Computed values

DFT (r2SCAN) predicts that He trapped at a vacancy of Hf in hafnium(III) nitride (space group Fm$\bar{3}$m) (remark: not checked against measurements) has a log10 of the vacancies per host atom needed to trap half of the He (100 °C) of -49.5, a log10 of the vacancies per host atom needed to trap half of the He (400 °C) of -27.6 and a log10 of the vacancies per host atom needed to trap half of the He (800 °C) of -17.5. DFT (r2SCAN) gives He trapped at a vacancy of Al in IrAl (space group Pm-3m) (remark: not checked against measurements; the real crystal is probably full of vacancies, unlike this ideal one) a log10 of the vacancies per host atom needed to trap half of the He (100 °C) of -57.6, a log10 of the vacancies per host atom needed to trap half of the He (400 °C) of -31.8 and a log10 of the vacancies per host atom needed to trap half of the He (800 °C) of -19.8.